First-principles data

Calculations on the 193Ir Mössbauer spectrum of Ni4IrCu3 [P2/c] with r2SCAN yield a quadrupole splitting (Ir) of -0.09 mm/s, a field gradient Vzz (Ir) of -0.52 ×10²¹ V/m² and a field gradient's asymmetry (Ir) of 0.71.
With r2SCAN, we obtain for the 193Ir Mössbauer parameters of IrPt<sub>2</sub>Zn<sub>6</sub> [#12] a quadrupole splitting (Ir) of 2.43 mm/s, a field gradient Vzz (Ir) of 15.6 ×10²¹ V/m² and a field gradient's asymmetry (Ir) of 0.26.